DFT results

1. a-InGaZnO₄ obtained at a quenching rate of 270 K ps⁻¹, O atom (bonded to 3 In and 1 Zn at 1.98 to 2.41 Å), melt-quench model no. 6, without defects: r2SCAN with semicore states (remark: such values missed their lab check; a learned potential made the glass) ¹⁷O quadrupolar coupling constant C_Q -2.40 MHz
2. amorphous In-Ga-Zn oxide (In:Ga:Zn = 2:3:1), O atom (bonded to 1 In and 2 Ga; 3.55 Å from the defect) at interstitial H (charge -1; as H on metal; nearest metals In at 1.8 Å, Ga at 1.8 Å, Zn at 2.8 Å, Ga at 3.0 Å and In at 3.1 Å): LAK on r2SCAN geometries (remark: such values missed their lab check; a learned potential made the glass; usually not the lowest form at this charge) ¹⁷O quadrupolar coupling constant C_Q 4.69 MHz
3. a-InGaO (In:Ga = 3:1), O atom (bonded to 2 In and 1 Ga; 1.57 Å from the defect) at an O vacancy (charge +2; the missing O was bonded to 1 In and 2 Ga; nearest metals Ga at 2.1 Å, In at 2.3 Å, Ga at 2.8 Å, In at 3.4 Å and Ga at 3.4 Å): HSE06 on r2SCAN geometries (remark: such values missed their lab check; a learned potential made the glass; includes a lasting rearrangement of the glass) ¹⁷O quadrupolar coupling constant C_Q 5.66 MHz
4. a-InGaZnO (In:Ga:Zn = 10:1:1), O atom (bonded to 3 In and 1 Zn; 3.94 Å from the defect) at interstitial H (charge +1; as a hydroxyl; nearest metals In at 2.5 Å, In at 2.7 Å, Zn at 2.7 Å, In at 2.9 Å and In at 3.1 Å): r²SCAN (remark: such values missed their lab check; a learned potential made the glass) ¹⁷O quadrupolar coupling constant C_Q -2.43 MHz, EFG asymmetry parameter η 0.64
5. amorphous In-Ga-Zn oxide (In:Ga:Zn = 1:1:4), O atom (bonded to 1 Ga and 3 Zn; 3.01 Å from the defect) at an O vacancy holding one H (charge +1; as H on metal; the missing O was bonded to 4 Zn; nearest metals Zn at 2.1 Å, Zn at 2.3 Å, Zn at 2.4 Å, Zn at 2.6 Å and Zn at 3.3 Å): HSE06 on r2SCAN geometries (remark: such values missed their lab check; a learned potential made the glass; includes a lasting rearrangement of the glass) ¹⁷O quadrupolar coupling constant C_Q -0.98 MHz
6. amorphous Ga-Zn oxide (Ga:Zn = 1:1), O atom (bonded to 3 Zn; 3.20 Å from the defect) at an O vacancy (charge 0; the missing O was bonded to 1 Ga and 3 Zn; nearest metals Zn at 1.5 Å, Ga at 1.7 Å, Zn at 1.8 Å, Zn at 2.5 Å and Ga at 3.3 Å): HSE06 on r2SCAN geometries (remark: such values missed their lab check; a learned potential made the glass) ¹⁷O quadrupolar coupling constant C_Q 4.71 MHz
7. amorphous In-Ga-Zn oxide (In:Ga:Zn = 1:2:1), O atom (bonded to 1 In and 2 Ga; 3.18 Å from the defect) at an O vacancy holding one H (charge -1; as H on metal; the missing O was bonded to 3 Ga; nearest metals Ga at 1.4 Å, Zn at 2.0 Å, Ga at 2.3 Å, Zn at 3.0 Å and Ga at 3.2 Å): HSE06 on r2SCAN geometries (remark: such values missed their lab check; a learned potential made the glass; metals trap two of the electrons, and in HSE06 such forms are almost never as stable as charge +1) ¹⁷O quadrupolar coupling constant C_Q 3.66 MHz
8. amorphous In-Ga-Zn oxide (In:Ga:Zn = 2:1:2), O atom (bonded to 3 In and 1 Zn; 2.59 Å from the defect) at an O vacancy holding two H (charge 0; as two H on metals; the missing O was bonded to 3 In and 1 Ga; nearest metals Ga at 1.9 Å, In at 2.3 Å, In at 2.6 Å, In at 2.6 Å and Ga at 3.3 Å): r²SCAN (remark: such values missed their lab check; a learned potential made the glass) ¹⁷O quadrupolar coupling constant C_Q -1.79 MHz, EFG asymmetry parameter η 0.67